PBEsol on r2SCAN+rVV10 geometries gives an isolated slab with 6 metal-atom layers built from bulk ferroelectric Pca21 ZrO2 in the (010) orientation (polar axis c, 2×1 cell, bare, doped with 2 Al for Zr and 1 O vacancy per 54 Å² cell, dopants in the outermost cation layer) (remark: not checked against measurements) a dissolution energy of α-Al₂O₃ in the host, with monoclinic ZrO2 expelled of 0.265 eV per Al and a change in E_vac(dopant side) − E_vac(far side) due to doping of -0.52 eV. r2SCAN on r2SCAN+rVV10 geometries gives a freestanding (101)-oriented tetragonal HfO2 (P42/nmc) thin film with a thickness of 6 cation layers (indexed on a 3.6 × 3.6 × 5.2 Å cell, with 2 H2O taken up on each face, doped with 1 Al for Hf and 1 interstitial H per 45 Å² cell, dopants in the middle layers) (remark: not checked against measurements; the doped film is only metastable) an Al dopant formation energy with α-Al2O3 and H2O as sources and monoclinic HfO2 as sink of 0.783 eV per Al. LDA on r2SCAN+rVV10 geometries predicts that a free-standing (110) film of 6 cation layers cut from rutile (P42/mnm) TiO2 (2×1 cell, bare, doped with 2 Al for Ti and 1 O vacancy per 38 Å² cell, dopants in the outermost cation layer) (remark: not checked against measurements) has a solution energy (taking up corundum and giving off rutile TiO2) of 0.948 eV per Al and a change in E_vac(dopant side) − E_vac(far side) due to doping of -0.40 eV. PBEsol on r2SCAN+rVV10 geometries predicts that a free-standing (10-10) film of 6 cation layers cut from wurtzite (P63mc) GaN (2×1 cell, bare, doped with 1 Al for Ga per 33 Å² cell, dopants in the outermost cation layer) (remark: not checked against measurements) has a solution energy (taking up wurtzite AlN and giving off wurtzite GaN) of -0.038 eV per Al and a change in E_vac(dopant side) − E_vac(far side) due to doping of -0.09 eV.